compound	case	functional	remark	Ea,des of the gaseous product at 250 °C (Arrhenius) [eV]	log10 A (s⁻¹) for desorption of the gaseous product at 250 °C	base-10 logarithm of the product desorption rate constant in s⁻¹ at 250 °C	base-10 logarithm of the reactive sticking coefficient, 250 °C
amorphous TiO2 with 4.1 OH per nm²	reaction [C4H10O3P]H* + Hf(NMe2)4 → [C4H10O3P]Hf(NMe2)3* + HNMe2 (Hf(NMe2)4 = tetrakis(dimethylamido)hafnium) at a full inhibitor layer of butylphosphonic acid (bound by BuPO3H2 + OH* → PC4H10O3* + H2O; 3.4 per nm²), less one molecule per cell,, 1.46 nm² cell, gas at 10 Pa	transition-state theory on r²SCAN+rVV10	not checked against measurements; an upper limit; one patch of a glass that a learned potential made; the reference layer relaxed to a lower form; with estimated vibrations	0.62	17.6	11.6	0.0